DFT results

When AcSbOSe2 (space group P4/nmm) is calculated with r2SCAN+rVV10, the volume per atom is 25.0 A^3/atom.

When the (001) surface of γ-LiFeO2 (space group I41/amd) (6.1 Å film) is calculated with rigid-ion Morse (force field), the surface energy per unit area is 2.21 J m-2.

We ran DSH on the point defect Cl_Se (site 2 of 3) in trigonal ordered In0.25Ga0.75Te0.25Se0.75 (space group P3m1) (1 out of 12) and found that its calculated energy gap between occupied and unoccupied states is 0.000 eV.

When orthorhombic WPd2Pt (space group Fmmm) is calculated with DFT-r2SCAN, the mean nearest-neighbour (NN) distance of platinum for a coordination number of 12 is 2.770 Å.

When the point defect v_In^{0} (site 2 of 3) in tetragonal Ca2RhIn8 (space group P4/mmm) (33-atom host supercell, chemical potentials taken from the elemental phases) is calculated with N12 (remark: doubtful: it includes the strain energy of another functional's geometry), the E_form is 1.31 eV.

We ran PBEsol+U on the (110) surface of TmPd2Sn (space group Fm-3m) (4.7 Å film) and found that its near-Fermi-level density of states (DOS, window half-width ≈ 0.2 eV) is 0.540 states/eV per atom, its degree of spin polarisation around E_F is -3.02 % and its largest local spin magnetic moment μ_spin is 1.016 μ_B.

We ran BLYP on the (111) surface of cubic Ti2Rh6B (space group Fm-3m) (13.5 Å thin film) and found that its WF is 4.61 eV.

When the (110) surface of tetragonal Mn2FePdNi2 (space group P4mm) (7.7 Å thin film) is calculated with DFT-r2SCAN, the surface energy per unit area is 1.88 J m-2.

We ran DFT-r2SCAN on the (001) surface of triclinic NaSO4 (space group P-1) (11.5 Å thin film) and found that its surface energy per unit area is 0.27 J m-2.

We ran r2SCAN+SOC on the point defect Zn_Ag (site 2 of 6) in trigonal Ag3Al5 (space group P3m1) (dopant: Zn, 16.7%) and found that its near-Fermi-level density of states (DOS, window half-width ≈ 0.4 eV) is 0.336 states/eV per atom.

When the (11-20) surface of rhombohedral In5NP2Sb2 (space group R3m) (8.4 Å thin film) is calculated with DFT-HSE06 (remark: doubtful: it includes the strain energy of another functional's geometry), the surface energy per unit area is 0.23 J m-2.

When the (11-20) surface of rhombohedral NiCuAl2 (space group R3m) (4.1 Å thin film) is calculated with DFT-HSE06, the near-Fermi-level density of states (DOS, window half-width ≈ 0.2 eV) is 0.367 states/eV per atom.

We ran DFT-HSE06 on the (010) surface of orthorhombic Ba3Sr2Pt (space group Immm) (12.3 Å thin film) and found that its WF is 2.42 eV.

When L10 NiFe is calculated with BEEF-vdW, the near-Fermi-level density of states (DOS, window half-width ≈ 0.4 eV) is 0.754 states/eV per atom, the degree of spin polarisation around E_F is -47.67 % and the largest local spin magnetic moment μ_spin is 2.655 μ_B. Experiment gives Fe0.5Ni0.5 (alloy, Fm-3m) an ordered moment of 2.54 μB (single crystal, for Fe, 300 K, disordered, neutron scattering).

We ran DFT-r2SCAN on the (100) surface of tetragonal thorium nitride chloride (ThNCl) (space group P4/nmm) (12.1 Å thin film) and found that its ionization potential is 4.70 eV.

We ran EAM (force field) on tetragonal Zr6Co4AgAu (space group I4/mmm) and found that its transverse acoustic velocity v_T in polycrystalline form is 2.128 km/s and its Debye temperature from elastic constants is 273.9 K.